Heusler MnCo₂Sn | PBEsol+DMFT | largest persistent d-electron local moment in the paramagnet: 3.512 μ_B | largest instantaneous d-shell moment m_inst: 3.669 μ_B
Ti₂CN [No. 156] | r2SCAN meta-GGA | D(E) averaged from about 0.4 eV below to about 0.4 eV above EF: 0.303 states/eV per atom
LaCo2Ga5 [Immm], (100) surface, 9.9 Å film | MS-B86bl | E_vac − EF: 4.13 eV
Mg₄Zn₃O₇ [No. 146], neutral point defect V_O (site 1 of 3), 28-atom supercell, elemental reference states | MACE-MPA-0 (machine-learned potential) | formation energy E_f: 5.96 eV
ordered In₀.₁₂₅Ga₀.₈₇₅As [No. 6], neutral point defect Hᵢ, 32-atom supercell, elemental reference states | r²SCAN+D3(BJ) (remark: doubtful: it includes the strain energy of another functional's geometry) | formation energy E_f: 1.76 eV
Hf₂SnS₆ [No. 162], two-dimensional (2D) nanosheet, 1 ML | rVV10 | me*: 0.41 m0
VCo [No. 221] | DFT (PBEsol) | D(E) averaged from about 0.4 eV below to about 0.4 eV above EF: 1.220 states/eV per atom | spin polarization around the Fermi energy: 44.52 % | maximum atom-resolved spin moment: 1.215 μ_B
ordered Zr₀.₈Ti₀.₂Zn(110) [No. 123], 9.2-Å-thick slab | DFT (PBEsol) | E_vac − EF: 4.11 eV
InSn₅GaBi [No. 123] | DFT-LDA (remark: doubtful: it includes the strain energy of another functional's geometry) | ΔHf: 0.07 eV/atom
B8 BaO, point defect Rb_Ba, on 1 of 18 sublattice sites | HSE06 hybrid DFT | computed largest energy gap near the Fermi level: 3.881 eV | computed occupied-unoccupied gap: 0.000 eV | total spin moment per cell: 1 μ_B | maximum atom-resolved spin moment: 0.078 μ_B [measured: undoped BaO (cubic, Fm-3m): band gap = 3.8 eV (300 K)]
Y₆As₅S [No. 12], point defect La_Y (site 2 of 2), on 1 of 18 sublattice sites | SevenNet-0 (machine-learned potential) | substitution energy E_sub: -0.02 eV
Hf₃In [No. 194] | TM | D(E) averaged from about 0.4 eV below to about 0.4 eV above EF: 0.856 states/eV per atom
MgB₄(001) [No. 62], 3.7-Å-thick slab | SCAN+rVV10 | E_vac − EF: 4.06 eV
GdVO₄(001) [No. 88], 5.6-Å-thick slab | HSE12s | computed band gap Eg: 5.05 eV
AgGaTeSe [No. 24] | AM05 | V/N: 28.0 Å³/atom
Al5NP4 [I-4], neutral N-on-P antisite, 30-atom cell, from the pure elements | PBEsol+D3 (remark: doubtful: it includes the strain energy of another functional's geometry) | formation energy E_f: -0.35 eV
CoSn₂ [No. 140], point defect Cu_Co, on 1 of 8 sublattice sites | HISS | D(E) averaged from about 0.4 eV below to about 0.4 eV above EF: 0.302 states/eV per atom
Y₅Sb₃ [No. 193], neutral point defect V_Y (15-fold site), supercell size: 32 atoms, chemical potential limit: Sb-rich | HSE06 hybrid DFT (remark: doubtful: it includes the strain energy of another functional's geometry) | formation energy E_f: 0.52 eV
MgZn₂S₂Te [No. 44] | PET-OMat-S (machine-learned potential) | V/N: 24.2 Å³/atom
LuFe₄Ge₂(100) [No. 136], 7.0-Å-thick slab | HSE06 hybrid DFT | net magnetization: 1.55 μB/atom
ordered In₀.₅Ga₀.₅Se [No. 187], neutral point defect V_In (next to 1 In and 3 Se), 48-atom supercell | DFT-LDA (remark: doubtful) | total spin moment per cell: 0.333 μ_B | maximum atom-resolved spin moment: 0.033 μ_B
ThIrSi₃(100) [No. 107], 4.2-Å-thick slab | TASK | E_vac − EF: 4.18 eV
Nb₂WCrC₂(110) [No. 99], 11.1-Å-thick slab | DFT (PBEsol) | D(E) averaged from about 0.2 eV below to about 0.2 eV above EF: 0.653 states/eV per atom
Fe₉Se₂S₆ [No. 139] | DFT (PBEsol) | D(E) averaged from about 0.4 eV below to about 0.4 eV above EF: 1.007 states/eV per atom | spin polarization around the Fermi energy: -51.78 % | maximum atom-resolved spin moment: 1.094 μ_B